First-principles data

r2SCAN+rVV10 predicts that an O atom (bonded to 2 H, and to Al of the surface; donating 2 H bonds to F) of intact adsorbed H2O on AlN(0001) with 0.75 F per top-layer Al atom (surface concentration Γ = 1.00 nm⁻²) (remark: the slab has an unscreened polarization field; a bond of the surface opens) has an O-H bond length (min) of 0.98 Å, a max. O-H bond distance of 0.99 Å, an adsorbate–surface O–Al bond length of 1.85 Å, a shortest donated H···F hydrogen-bond length of 1.74 Å and a perpendicular height above the outermost heavy atom of the adsorbate-free substrate of 0.1 Å.

r2SCAN+rVV10 predicts that a surface O atom (bonded to 2 H and Hf; donating an H bond to Cl, donating an H bond to O; 0.3 Å below the adsorbate-free surface's top heavy atom) beside reacted Si2Cl6 (split into Cl4Si2 (on O) and 2 × Cl (on Hf)) on hydroxylated (-111) surface of monoclinic HfO2 (2.3 terminal OH/nm², 2.3 bridging OH/nm², 2.3 H2O/nm²) (surface concentration Γ = 0.76 nm⁻²) (remark: other products may be lower) has an O-H bond length (min) of 0.97 Å, a max. O-H bond distance of 0.98 Å, an oxygen–hafnium bond length of 2.28 Å, a H···O distance of the donated hydrogen bond of 1.89 Å and a H···Cl distance of the donated hydrogen bond of 2.45 Å.